DFT results

Compound & System & Functional & Remark & Reaction energy per molecule (from the uncoated surface and the gas, negative if favourable) [eV] \\
\hline
bare Ru(10-10) surface & ordered monolayer of the thiol C8H18S (R-SH → RS* + ½ H2, R = octyl), Γ = 3.49 molecules nm⁻², 2/cell & optB88-vdW on rev-vdW-DF2 geometries & not checked against measurements & -3.20 \\
bare Rh(111) surface & ordered monolayer of the phosphonic acid C18H39O3P (R-PO(OH)2 → RPO3* + H2, R = octadecyl), Γ = 4.6 molecules nm⁻², 2/cell & optB88-vdW on rev-vdW-DF2 geometries & not checked against measurements & -2.97 \\